Q: What does r2SCAN+rVV10 give for NbTe$_{4}$ (P4/ncc, tetragonal)?
A: The shear elastic modulus is 25.7 GPa, the modulus of elasticity in tension is 64.0 GPa, the lateral contraction ratio ν is 0.25, the mass density is 6.75 g/cm3, the inverse volume compressibility is 42.1 GPa and the universal elastic anisotropy (A$_{U}$) is 1.2.

Task: estimate the DFT (r2SCAN) result for cementite-type Cr$_{3}$C.
Answer: shear elastic modulus 149 GPa, modulus of elasticity in tension 356 GPa, lateral contraction ratio ν 0.19, mass density 7.16 g/cm3, inverse volume compressibility 184 GPa and universal elastic anisotropy (A$_{U}$) 0.58

Q: What does r2SCAN+rVV10 give for TlSe-type InGaTe2 (I4/mcm)?
A: The shear elastic modulus is 16.7 GPa, the modulus of elasticity in tension is 41.1 GPa, the lateral contraction ratio ν is 0.23, the mass density is 6.12 g/cm3, the inverse volume compressibility is 24.2 GPa and the universal elastic anisotropy (A$_{U}$) is 0.40.

Task: estimate the DFT (r2SCAN) result for SrMg$_{4}$Ir (Pmma, orthorhombic).
Answer: shear elastic modulus 24.1 GPa, modulus of elasticity in tension 60.4 GPa, lateral contraction ratio ν 0.25, mass density 4.27 g/cm3, inverse volume compressibility 40.0 GPa and universal elastic anisotropy (A$_{U}$) 0.43

Task: estimate the DFT (r2SCAN) result for Pd3PtGa4 (R3).
Answer: shear elastic modulus 60.4 GPa, modulus of elasticity in tension 161 GPa, lateral contraction ratio ν 0.33, mass density 11.1 g/cm3, inverse volume compressibility 157 GPa and universal elastic anisotropy (A$_{U}$) 0.01

Task: estimate the DFT (r2SCAN) result for Mn5Fe (Cmmm).
Answer: shear elastic modulus 57.8 GPa, modulus of elasticity in tension 140 GPa, lateral contraction ratio ν 0.21, mass density 6.77 g/cm3, inverse volume compressibility 81.0 GPa and universal elastic anisotropy (A$_{U}$) 4.5

Task: estimate the DFT (r2SCAN) result for Sr3Ni4Ge4 (I-43m).
Answer: shear elastic modulus 50.1 GPa, modulus of elasticity in tension 125 GPa, lateral contraction ratio ν 0.25, mass density 6.23 g/cm3, inverse volume compressibility 83.5 GPa and universal elastic anisotropy (A$_{U}$) 0.02

Q: What does DFT (r2SCAN) give for Ca$_{2}$Y$_{3}$S$_{6}$ (C2/m, monoclinic)?
A: The shear elastic modulus is 41.3 GPa, the modulus of elasticity in tension is 101 GPa, the lateral contraction ratio ν is 0.23, the mass density is 3.40 g/cm3, the inverse volume compressibility is 61.1 GPa and the universal elastic anisotropy (A$_{U}$) is 0.40.

Task: estimate the r2SCAN+rVV10 result for BiTaS$_{4}$ (C2/m, monoclinic).
Answer: shear elastic modulus 24.8 GPa, modulus of elasticity in tension 60.4 GPa, lateral contraction ratio ν 0.22, mass density 6.09 g/cm3, inverse volume compressibility 26.7 GPa and universal elastic anisotropy (A$_{U}$) 5.0

Task: estimate the DFT (r2SCAN) result for LaScB$_{12}$ (P4/mmm, tetragonal).
Answer: shear elastic modulus 83.2 GPa, modulus of elasticity in tension 215 GPa, lateral contraction ratio ν 0.29, mass density 3.76 g/cm3, inverse volume compressibility 175 GPa and universal elastic anisotropy (A$_{U}$) 5.6

Q: What does DFT (r2SCAN) give for LaFe$_{2}$Ga (Pmma, orthorhombic)?
A: The shear elastic modulus is 40.7 GPa, the modulus of elasticity in tension is 104 GPa, the lateral contraction ratio ν is 0.27, the mass density is 7.06 g/cm3, the inverse volume compressibility is 74.5 GPa and the universal elastic anisotropy (A$_{U}$) is 0.74.

Q: What does DFT (r2SCAN) give for TiTa$_{3}$Ir$_{4}$ (P4/mmm, tetragonal)?
A: The shear elastic modulus is 112 GPa, the modulus of elasticity in tension is 297 GPa, the lateral contraction ratio ν is 0.33, the mass density is 18.1 g/cm3, the inverse volume compressibility is 285 GPa and the universal elastic anisotropy (A$_{U}$) is 0.52.